When Ga2Te2S (space group No. 9) is calculated with GGA-PBE (remark: doubtful: the cell and its end members may not have kept one structure), the mixing enthalpy with respect to Cc Ga2S3 and Cc Ga2Te3 is 26.68 meV atom⁻¹.

We ran DFT-LDA on Ga2TeS2 (space group No. 1) (remark: doubtful: it includes the strain energy of another functional's geometry) and found that its mixing enthalpy with respect to Cc Ga2S3 and Cc Ga2Te3 is 30.94 meV atom⁻¹.